At the HSE06 on r2SCAN geometries level, an O atom (bonded to 1 In, 1 Ga and 2 Zn; 3.64 Å from the defect) at an O vacancy holding two H (charge 0; as two H on metals; the missing O was bonded to 2 In, 1 Ga and 1 Zn; nearest metals Zn at 2.0 Å, Ga at 2.4 Å, In at 2.5 Å, In at 2.5 Å and Ga at 3.3 Å) in amorphous InGaZnO4 of low density (4.75 g/cm³) (remark: such values missed their lab check; a learned potential made the glass) shows a quadrupole coupling C_Q of ¹⁷O of -3.01 MHz.